| Crystal | Symmetry | Method | Result | lab value |
|---|---|---|---|---|
| BeCuNi2 | #225 | DFT (r2SCAN) | atomic volume 9.9 Å³ per atom | - |
| pertechnetyl fluoride | #113 | hybrid DFT (HSE06) | calculated minimum direct energy gap 3.83 eV | - |
| HP-Bi2O3 | P31c | hybrid DFT (HSE06) | calculated band gap 2.58 eV | Bi2O3 (phase not stated): band gap = 2.8 eV (n-type electrode) |
| Na4Mg5Se5Cl4 | Pmmn | DFT (r2SCAN) | static k value 12.1 | - |